At the PW91 level, the (100) ordered Sn0.5Ge0.5 surface (C2/m) (16.1 Å film) (remark: doubtful: it includes the strain energy of another functional's geometry) shows a surface energy of 0.36 J/m2.

At the LDA level, a 2D form of CdGeI4 (Pm) (1 layer) shows a formation energy of -0.85 eV/atom.

According to LDA, a 2D form of GaTeCl (Pnnm) (2 layers) has a calculated smallest direct gap of 2.321 eV.

According to HSE, the C_N defect (site 2 of 3) in Al5GaN6 (P31m) (1 in 18) has a calculated widest gap near the Fermi level of 4.031 eV, a calculated gap between filled and empty levels of 0.000 eV, a net spin moment of the cell of 1 μB and a largest spin moment on one atom of 0.321 μB.

According to GGA-PBEsol, the (100) In3NPAs surface (Imm2) (6.0 Å film) has a work function of 4.71 eV.

At the r²SCAN level, the (11-20) ordered Ga0.4Al0.6As surface (Cm) (4.0 Å film) shows a mean distance to the nearest neighbour of 2.386 Å, a distance between the film's outermost nuclei of 2.470 Å and a shortest distance between two atoms of 2.383 Å.

According to GGA-PBEsol, the V_Nb (q = 0) defect in ordered Ta0.5Nb0.5N (P-3m1) (32-atom cell) has a mean outward shift of the defect site's first shell of neighbours of 0.041 Å and a largest shift of a host atom of 0.067 Å.

At the rSCAN level, ordered Ga0.4Al0.6 (Immm) shows a density of states within about 0.2 eV of the Fermi level of 0.368 states/eV per atom.

According to LDA, α-GeSe (Pnma) (remark: doubtful: it includes the strain energy of another functional's geometry) has a formation energy of -0.25 eV/atom. As measured, it has a formation enthalpy of -50.3 kJ/mol (298.15 K).

According to PBEsol+D3(BJ), the (111) surface of antifluorite Li2Se (Fm-3m) (3.4 Å film) has a calculated smallest direct gap of 3.366 eV.

At the HSE level, AlIn2P3 (P3m1) shows a calculated widest gap near the Fermi level of 1.904 eV and a calculated gap between filled and empty levels of 1.904 eV.

At the GGA-PBE level, a neutral Zr vacancy in β-ZrSi (Cmcm) (28-atom cell) shows a mean outward shift of the defect site's first shell of neighbours of -0.060 Å and a largest shift of a host atom of 0.097 Å.

At the r²SCAN level, B substituting for Si (site 4 of 4) in SnSi4Ge5 (Cm) (1 in 12) shows a lattice constant a of 13.15 Å, a lattice constant b of 3.945 Å, a lattice constant c of 9.703 Å, a mean distance from the doped site to its 4 nearest neighbours of 2.143 Å and a change in volume per atom of -2.768 %.

According to SevenNet-l3i5+D3(BJ) (machine-learned potential), NbTaLi2O6 (R-3) has a volume of 10.8 Å³/atom.

At the GGA-PBE level, ordered TiSi0.5Ge0.5 (P-6m2) (remark: doubtful: the average over energy may be far from the value at the Fermi level itself, and can even change the other way) shows a density of states within about 0.4 eV of the Fermi level of 0.570 states/eV per atom.

According to GGA-PBEsol, ZrTa2C3 (P21/m) has a volume of 11.5 Å³/atom.

At the r²SCAN level, ThCr2Si2-type Co2BaAs2 (I4/mmm) shows a density of states within about 0.4 eV of the Fermi level of 0.653 states/eV per atom, a spin polarisation near the Fermi level of 17.91 % and a largest spin moment on one atom of 0.642 μB.

At the GGA-PBEsol level, the (001) surface of HfO2 (Pbca) (5.1 Å film) (remark: doubtful: it includes the strain energy of another functional's geometry) shows a surface energy of 1.63 J/m2.

At the r2SCAN+D3(BJ) level, the (110) zincblende BP surface (F-43m) (16.0 Å film) shows an electron affinity of 5.05 eV.

According to LDA, the (100) Co2NiSi6 surface (Immm) (7.5 Å film) has a work function of 5.19 eV.

According to GGA-PBE, the (110) cubic GaN surface (6.4 Å film) has a calculated smallest direct gap of 1.703 eV. In the lab, bulk GaN (sphalerite, F-43m) shows a band gap of 3.27 eV.

At the GGA-PBE level, the V_As (q = 0) defect (next to 1 As and 4 Br) in a sheet of As4P3Br3 (30-atom cell) shows a height between the outermost atoms of 4.201 Å, a mean outward shift of the defect site's first shell of neighbours of 0.015 Å and a largest shift of a host atom of 0.623 Å.

According to GGA-PBEsol, the V_Cu (q = 0) defect in Cu2Ni (Immm) (27-atom cell, Cu-rich) has a formation energy of 1.61 eV.

According to GGA-PBEsol, ordered Ga0.5Al0.5P (R3m) has a lattice constant a of 3.858 Å, a lattice constant c of 18.90 Å, a density of 3.245 g/cm³, a mean distance to the nearest neighbour of 2.361 Å and a shortest distance between two atoms of 2.361 Å.